First-principles data

Crystal; Symmetry; Case; experimental value; Theory; Bulk modulus [GPa]
CsAlO2; Fd-3m; -; -; PET-OMat-S (machine-learned potential); 87
ScNi3; #221; fixed ScPd3 cell; -; PET-OMat-S (machine-learned potential); 34
Ce2YO3; #164; -; -; SevenNet-0 (machine-learned potential); 167
AlInN2; P4/mmm; -; -; PET-OMat-S (machine-learned potential); 187
BaSr3; #225; -; -; PBEsol; 12
Pt3Fe; #221; fixed Ni3Fe cell; -; PBE; 806
HfGeSi2O8; #35; -; -; PBEsol; 253
Y3Sc2InSb6; #156; -; -; PBEsol; 65
In3GaAl3P7; R3m; -; -; MACE-MPA-0 (machine-learned potential); 80
InGaN2; #115; -; -; LDA; 161
LiAgAu2Br8; #2; -; -; SevenNet-0+D3(BJ) (machine-learned potential); 18
Pb3SSe2; P-3m1; -; -; PBEsol; 56
rocksalt lanthanum antimonide; #225; -; bulk modulus 71.5 GPa; PBEsol; 57
rock-salt VC; Fm-3m; -; -; PBEsol; 324
TiNiAl2; #31; -; -; PET-OMat-S (machine-learned potential); 124
VTiSi; #216; -; -; MACE-MPA-0 (machine-learned potential); 112
HLuO2; #205; -; -; PET-OMat-S+D3(BJ) (machine-learned potential); 163
K2PdF4; I4/mmm; -; -; MACE-MPA-0 (machine-learned potential); 40
InGa2As3; #156; -; -; GFN1-xTB (tight binding); 59
Ge3Si7; #119; -; -; PET-OMat-S (machine-learned potential); 77
TaNb3N4; #12; -; -; MACE-MPA-0 (machine-learned potential); 274
1T-platinum diselenide; -; -; -; vdW-DF-cx; 59
SnGeSi4; #21; -; -; GFN1-xTB (tight binding); 78
MnFePtPd9; #156; -; -; PET-OMat-S (machine-learned potential); 150